Calculated properties

crystal, case, functional, remark, result
reaction CHC* → CH* + C* on Ru/Si-terminated CsCl-type RuSi(110) precovered with 14.4 Si per nm², 0.97 nm² of surface per periodic cell, r2SCAN+rVV10//rev-vdW-DF2, the same calculation in rev-vdW-DF2 missed its lab check on clean surfaces' barriers; an adsorbed state may be short-lived; the surface itself rearranges, barrier height from the adsorbed reactant to the transition state 1.89 eV
bare Ru(0001), "loss peak (mostly the C-H stretch of CH3 bonded to Ru and Si) in the infrared difference spectrum (after less before, reacting groups only, field normal to the surface, 20 cm-1 line width) of the step Cl* + SiMe3* → SiMe3Cl (earlier: SiMe3Cl dissociates at its bond to Cl), 1.0 nm² cell", r2SCAN+rVV10, such values missed their lab check in r2SCAN+rVV10; the product may have lower forms, harmonic normal-mode frequency 3022 cm^-1
the reaction SiHI2* → SiI2* + H* on Si/Ti-terminated C54-TiSi2(131) (axes a < b < c), -, rev-vdW-DF2, not checked against measurements, ΔEr (each adsorbed species calculated separately) 0.50 eV
Q³ α-cristobalite SiO2(101) surface (4.9 SiOH nm⁻²), "band of the O-H stretch of OH bonded to Hf (the lower in wavenumber of 2 such; one mode per cell) at the reacting site after the step Hf-O-H* + Ti(OMe)4 → Hf-O-Ti(OMe)3* + MeOH (earlier: HfCl4 binds at O-H and loses Cl as HCl, then H2O replaces the grafted group's Cl with OH, releasing HCl (three times)), cell covering 1.6 square nanometres", rev-vdW-DF2, such values missed their lab check in r2SCAN+rVV10; the product may have lower forms, harmonic normal-mode frequency 3681 cm^-1